1. SrPd$_{2}$Si$_{2}$, (100)-oriented slab, around 8 angstroms thick, outermost palladium swapped out for zinc: DFT (PBEsol) work function 3.83 eV
2. tetragonal RuCo$_{2}$CuAl$_{4}$ (P4/mmm), Ni$_\text{Co}$ defect (site 1 of 2), 1 of 8 replaced: DFT (r2SCAN) lattice constant a 4.121 Å, lattice constant c 5.760 Å, mean distance from the doped site to its 8 nearest neighbours 2.536 Å, change in volume per atom 0.220 %